adsorption system of C2H4 on hydroxylated HfO2(-111) (monoclinic phase), 2.3 terminal and 2.3 bridging OH nm^-2, adsorbed without dissociation, 0.76/nm²
functional: r²SCAN+rVV10
remark: not checked against measurements
ΔE_ads (negative means binding): -0.57 eV

pyridine adsorbed on α-cristobalite SiO2(101) with 4.9 F per nm², adsorbed without dissociation, 0.61/nm²
functional: rev-vdW-DF2//r²SCAN+rVV10
remark: not checked against measurements
ΔE_ads (negative means binding): -0.55 eV

Hhfac adsorbed on Ir(211), Hhfac: hexafluoroacetylacetone (enol)
functional: r²SCAN+rVV10//rev-vdW-DF2
remark: the same calculation in rev-vdW-DF2 missed its lab check
binding energy to the surface (negative if bound): -3.05 eV
formation energy w.r.t. H2O(g) + CH4(g) + HF(g) + H2(g): 7.51 eV

Cl adatom on Rh(111) precovered with 7.0 Cl atoms per nm², 1.01 nm² surface supercell
functional: r²SCAN+rVV10//rev-vdW-DF2
remark: the same calculation in rev-vdW-DF2 missed its lab check on clean surfaces; the slab's lower magnetic state isn't used
binding energy to the surface (negative if bound): -2.62 eV
ΔE_ads relative to the clean surface (positive = weaker adsorption): 1.19 eV

H2Se adsorbed on the clean anatase TiO2(101) surface, adsorbed without dissociation, 0.86/nm²
functional: RPBE-D3//r²SCAN+rVV10
remark: not checked against measurements
ΔE_ads (negative means binding): -0.59 eV

PH3 adsorbed on bare bixbyite-structured Y2O3(111), adsorbed without dissociation, 0.52/nm²
functional: r²SCAN+rVV10
remark: not checked against measurements
ΔE_ads (negative means binding): -0.65 eV

MoCl5 adsorbed on bare Ge(100), with buckled dimers (p(2×2)), coverage 0.78 per nm², intact
functional: r²SCAN+rVV10
remark: this method missed its lab check
ΔE_ads (negative means binding): -3.35 eV

dmbd adsorbed on Ru(10-11), dmbd: 2,3-dimethylbutadiene
functional: RPBE//rev-vdW-DF2
remark: the same calculation in rev-vdW-DF2 missed its lab check
binding energy to the surface (negative if bound): -1.04 eV
formation energy referenced to gas-phase CH4 and H2: 5.47 eV

Hf(OMe)4 adsorbed on Si(100)-(2×1), with one H on each dimer atom, coverage 0.85 per nm², intact
functional: ωB97M-V//r²SCAN+rVV10
remark: not checked against measurements; counts from the monomer, though the vapour can be largely dimers
ΔE_ads (negative means binding): -0.58 eV

adsorbed H2O on W(110)
functional: rev-vdW-DF2
remark: this method missed its lab check
binding energy to the surface (negative if bound): -0.72 eV

adsorbed HCOOH on 4H-SiC(0001):H with every surface Si site bearing one H, adsorbed without dissociation, 1.02/nm²
functional: RPBE-D3//r²SCAN+rVV10
remark: not checked against measurements
ΔE_ads (negative means binding): -0.18 eV

Mo(PhEt)2 adsorbed on Mo(110) precovered with 9.1 NH per nm², 1.75 nm² cell, PhEt: ethylbenzene
functional: RPBE//rev-vdW-DF2
remark: the same calculation in rev-vdW-DF2 missed its lab check on clean surfaces; the program warned about an electronic state
binding energy to the surface (negative if bound): 0.51 eV

cyclo[C(CH2)CHCHCHCH] adsorbed on the Ni-terminated (100) surface of δ-Ni2Si (lattice axes b < a < c)
functional: rev-vdW-DF2
remark: this method missed its lab check
binding energy to the surface (negative if bound): -2.74 eV
formation energy referenced to gas-phase CH4 and H2: 5.10 eV

AlCl3 adsorbed on Si0.5Ge0.5(100), with OH on each dimer's Si and H on its Ge, on alternate sides of the row, coverage 0.82 per nm², intact
functional: RPA+rSE@PBEsol//r²SCAN+rVV10
remark: not checked against measurements; one random arrangement of the alloy; counts from the monomer, though the vapour can be largely dimers
ΔE_ads (negative means binding): -1.87 eV

adsorbed CH3Cl on β-phase Mo2N(001) with a mixed Mo–N termination
functional: optB88-vdW//rev-vdW-DF2
remark: the same calculation in rev-vdW-DF2 missed its lab check
binding energy to the surface (negative if bound): -0.80 eV
formation energy referenced to gas-phase CH4, HCl and H2: 0.02 eV

TiBr4 adsorbed on Al-terminated γ-TiAl(110)
functional: r²SCAN+rVV10//rev-vdW-DF2
remark: the same calculation in rev-vdW-DF2 missed its lab check; the slab's lower magnetic state isn't used
binding energy to the surface (negative if bound): -2.56 eV
formation energy relative to Ti(s), HBr(g) and H2(g): -7.72 eV